Computed values

crystal & symmetry & system & theory & result \\
\hline
TiTa$_{2}$C$_{2}$ & C2/c & - & HSE03 & average DOS within approximately ±0.4 eV of the Fermi level 0.425 states/eV per atom \\
Ga$_{6}$AlP$_{3}$As$_{4}$ & Cm & Cd-on-Ga substitution (site 3 of 6), 1/18 substitution & DFT-r2SCAN & ΔE$_{sub}$ 1.38 eV \\
MoAl$_{2}$ & Cmcm & - & HISS & average DOS within approximately ±0.4 eV of the Fermi level 0.187 states/eV per atom \\
RuIr$_{3}$Co & - & (001) slab, about 10 Å thick, orientation given in the ordered crystal's axes, with rhodium in place of the outermost iridium & DFT (LDA) & net spin moment 0.22 Bohr magnetons per atom \\
Ni3Ti-type TiPt$_{3}$ & - & Au-on-Pt substitution (site 1 of 2), doped with 8.33% gold & DFT-PBEsol & average DOS within approximately ±0.4 eV of the Fermi level 0.610 states/eV per atom \\
Ti4TaMn & C2/m & (010) surface, 8.9 Å film & DFT-r2SCAN & γ$_{surf}$ 2.19 J m⁻² \\
CaNi$_{4}$Sn$_{6}$ & I$\bar{4}$2m & - & PET-OMat-S (machine-learned potential) & formation enthalpy -0.28 eV/atom \\
CeRu4Sn6 & I-42m & - & DFT-HSE06 & average volume per atom 20.7 A^3/atom \\